DFT results

| Formula | Case | Theory | Remark | E$_{removal}$ (neutral SiCl$_3$ to infinite separation, unrelaxed) [eV] |
|---|---|---|---|---|
| chlorine-modified silicon (100) (starting surface: clean, p(2×2) asymmetric dimers, amount added: 8.5 atoms/nm²) | recoil ejection of SiCl3 from the surface, whole SiCl$_3$ group kicked along the outward surface normal, 1 Si–Si bond to the surface, group's Si atom 1.35 Å below the topmost atom, 1.18 nm² cell, 0 K | r2SCAN+rVV10 on r2SCAN geometries | the same calculation in r2SCAN missed its lab check on differences between elements' cohesive energies | 3.01 |